Simulation summary

[GFN1-xTB (tight binding)] TaW3S4Se4 [P3m1, no. 156], -1% uniaxial strain parallel to [1-100]: density of states within about 0.4 eV of the Fermi level = 0.262 states/eV per atom, energy relative to the unstrained cell = 0.965 meV/atom, uniaxial stress, positive in tension = -1.755 GPa
[LDA] TiMo3Se8 [Imm2]: density of states within about 0.4 eV of the Fermi level = 0.377 states/eV per atom
[rSCAN] ZrSn2PtTe8 [C2/m, no. 12]: density of states within about 0.4 eV of the Fermi level = 0.426 states/eV per atom
[LDA] TaNbMo2C2 [P3m1, no. 156], P3m1 ordering, 20% unlike pairs: density of states within about 0.4 eV of the Fermi level = 0.407 states/eV per atom, energy relative to the P3m1 order with 40% unlike pairs = 19.06 meV/atom
[r²SCAN] HfRu3AlN3 [P-6m2, no. 187], in the unit cell of HfTi3AlN3: density of states within about 0.4 eV of the Fermi level = 0.468 states/eV per atom
[optB88-vdW] SnPbSi4Ge6 [Pm, no. 6]: density of states within about 0.4 eV of the Fermi level = 0.061 states/eV per atom
[LDA] CdFeF4 [P4/mmm, no. 123] (remark: doubtful): density of states within about 0.4 eV of the Fermi level = 0.478 states/eV per atom
[PBEsol] TlTe [I4/mcm] (remark: doubtful): density of states within about 0.4 eV of the Fermi level = 0.266 states/eV per atom